C (carbon) in R-3m, sheet, 5 layers | rev-vdW-DF2 | ionization energy: 4.5 eV; vs lab value: C (graphene, P6/mmm): ionisation energy 4.6 eV (monolayer)
wurtzite aluminum arsenide in P6_3mc, (11-20) facet, 4.0 Å film | RPBE | ionization energy: 5.5 eV; vs lab value: AlAs (F-43m): ionisation energy 6 eV
Ge (germanium), (111) facet, 6.6 Å film, hydrogen-capped | DFT (LDA) | ionization energy: 4.2 eV
Na2PbO2 (sodium plumbite) in P2_12_12_1, (010) facet, 13.5 Å film | DFT (PBE) | ionization energy: 3.7 eV
Cr2Si2Te5S, sheet | WC (remark: doubtful) | ionization energy: 5.2 eV
GaN2Sc in R-3m, (10-10) facet, 3.6 Å film | DFT (LDA) | ionization energy: 4.8 eV
Al2AsP in P3m1, (11-20) facet, 7.8 Å film | DFT (PBEsol) | ionization energy: 5.7 eV
As2SSe2, sheet | DFT (PBE) (remark: doubtful) | ionization energy: 5.1 eV
As2GaIn in P3m1, (11-20) facet, 8.3 Å film | r2SCAN0 | ionization energy: 6.0 eV
Ga4InP5 in Cm, (010) facet, 5.8 Å film | optB88-vdW | ionization energy: 5.6 eV
zinc blende gallium nitride in F-43m, (110) facet, 11.1 Å film | PBE0@PBE | ionization energy: 6.9 eV; vs lab value: GaN (P63mc): ionisation energy 7.5 eV (p-type; sum of electron affinity and band gap)
AgAlTe2 (silver aluminum telluride) in R-3m, (11-20) facet, 4.1 Å film | DFT (r2SCAN) | ionization energy: 5.8 eV
HInO2 in Pmn2_1, (100) facet, 6.6 Å film | AM05 | ionization energy: 6.6 eV
PbFCl-type BaFI, (100) facet, 9.2 Å film | HSE06@PBE | ionization energy: 5.8 eV
orthorhombic silicon diphosphide in Pbam, sheet, 2 layers | HSE06@PBE | ionization energy: 5.9 eV
t-hafnium oxide, (100) facet, 3.6 Å film | rev-vdW-DF2 | ionization energy: 6.4 eV